Simulation summary

r2SCAN+rVV10 predicts that (cyclopentadienyl)tris(dimethylamido)hafnium adsorbed on a full inhibitor layer of hexafluoroacetylacetone (enol) (bound by Hhfac → C5HO2F6* + ½ H2; 2.7 per nm²), less one molecule per cell, on clean Cu(111) (1.48 nm² cell) (remark: the inhibitors move aside, over an unknown barrier) has a shortest distance from the molecule's H to the surface's Cu of 1.99 Å, a height of the precursor's Hf above the undisturbed layer's top heavy atom of 0.5 Å and a net Bader charge of the adsorbed molecule of 0.16 e.